Calculated properties

Compound  Case  Functional  Remark  E<sub>des</sub> of the etch product [eV]
HfF4(100) with one added HfF4 unit  reaction Hf(NH3)* + 4 F* → HfF4(NH3)(g) at the added Hf atom (originally bonded to 6 F), 1.52 nm² cell  r²SCAN+rVV10  not checked against measurements  2.74
F-covered monoclinic ZrO<sub>2</sub>(-111), 18.0 F atoms/nm²  reaction ZrBr3* + F* → Zr vacancy + ZrFBr3(g) at a top Zr atom (originally bonded to already come out onto the surface, 6.4 Å from its site, and has 6 F), in a rebuilt form of the surface, 1.33 nm² cell  HSE06-D3(BJ)//r²SCAN+rVV10  not checked against measurements; a state may be metastable; the surface has many rebuilt forms, and lower ones may exist; the surface is metastable, as it has a lower form  2.47
chlorine-terminated m-HfO<sub>2</sub>(-111) with a Cl surface density of 9.2 nm⁻²  reaction Hf(NMe3)* + 4 Cl* → Hf vacancy + HfCl4(NMe3)(g) at a top Hf atom (originally bonded to 4 O and 3 Cl), 1.31 nm² cell  rev-vdW-DF2//r²SCAN+rVV10  not checked against measurements; includes the strain of a crowded layer; may include a rearrangement of the surface  1.49
fluorinated β-Ga2O3(010), with 11.6 F per nm²  reaction Ga(THF)* + 3 F* → Ga vacancy + GaF3(THF)(g) at a top Ga atom (originally bonded to 3 F and 2 O), 1.37 nm² cell  rev-vdW-DF2//r²SCAN+rVV10  not checked against measurements; the surface is metastable, as it has a lower form  4.27
ScF<sub>3</sub>(100) surface at its five-coordinated site  reaction Sc(PMe3)2* + 3 F* → Sc vacancy + ScF3(PMe3)2(g) at a top Sc atom (originally bonded to 5 F), 1.62 nm² cell  ωB97M-V//r²SCAN+rVV10  not checked against measurements; a state may be metastable; includes a rearrangement of the surface; the vacancy's form may be peculiar to r2SCAN+rVV10  4.25
adatom on Ru(0001)  reaction RuCl2(PMe3)2* → RuCl2(PMe3)2(g) at the added Ru atom (originally bonded to 3 Ru), 1.57 nm² cell  RPBE//r²SCAN+rVV10  not checked against measurements; a state may be metastable; its electronic state is in doubt  1.01
bare MgO(100)  reaction MgCl2(PMe3)* + 2 H* (on O) → Mg vacancy holding 2 H + MgCl2(PMe3)(g) at a top Mg atom (originally bonded to 5 O), 1.41 nm² cell  rev-vdW-DF2//r²SCAN+rVV10  not checked against measurements; a state may be metastable  2.70
LaF3(0001)  reaction La(hfac)2* + F* → La vacancy + LaF(hfac)2(g) at a top La atom (originally bonded to 9 F), 1.33 nm² cell  RPBE//r²SCAN+rVV10  not checked against measurements; a state may be metastable  0.24